Calculated properties

Task: estimate the r²SCAN result for La2PdIn (space group P4/mmm).
Answer: Bader volume averaged over La sites 24.2 Å³, Bader volume averaged over Pd sites 27.8 Å³ and Bader volume averaged over In sites 34.8 Å³

Task: estimate the r²SCAN result for Mg4CuAu3 (space group R-3m).
Answer: perceptual lightness L* 95, a* value -1, CIELAB b* 1 and metric chroma C*ab 1

Task: estimate the r²SCAN result for Ca3In2Sn4 (space group C2/m).
Answer: 44 component of the elastic stiffness tensor in Voigt notation 9.4 GPa, 55 component of the elastic stiffness tensor in Voigt notation 18.6 GPa, 66 component of the elastic stiffness tensor in Voigt notation 22.3 GPa, 15 component of the elastic stiffness tensor in Voigt notation -2.4 GPa, 25 component of the elastic stiffness tensor in Voigt notation -4.9 GPa and 35 component of the elastic stiffness tensor in Voigt notation -6.3 GPa

Q: What does HSE06 give for Rb3Ac2NpS6 (space group C2/m)?
A: The calculated Eg (direct) is 2.34 eV.